rhombohedral zinc metagermanate [R32, No. 155] by hybrid DFT (HSE06) => calculated direct band gap 3.831 eV
monoclinic ordered Mg0.25Cd0.5Zn0.25S [Pm, No. 6] by hybrid DFT (HSE06) => calculated direct band gap 2.826 eV
ferroelectric LN, +1% biaxial strain in the (0001) plane by hybrid DFT (HSE06) => calculated direct band gap 5.068 eV [experiment: unstrained LiNbO3 (R3c): smallest direct gap 3.9 eV (single crystal, 298 K, direct transition)]
tetragonal ordered Mg0.2Hg0.8S0.2Te0.8 [I-4m2, No. 119] by DFT (PBEsol) => calculated direct band gap 0.191 eV
HPbSeCl [C2/m], -1.5% biaxial strain in the (001) plane by DD-r²SCANH+SOC => calculated direct band gap 2.837 eV
monoclinic Ag2CdGeSe2Te2 [C2, No. 5], -1.5% biaxial strain in the (100) plane by DFT-LDA (remark: doubtful: the gap is so narrow that the bands may be crossed or inverted) => calculated direct band gap 0.044 eV
tetragonal Al3As2CuTe2 [P-4m2, No. 115] by r²SCANh => calculated direct band gap 1.700 eV
monoclinic BrClF4HfK2 [Cm, No. 8] by N12-SX => calculated direct band gap 6.767 eV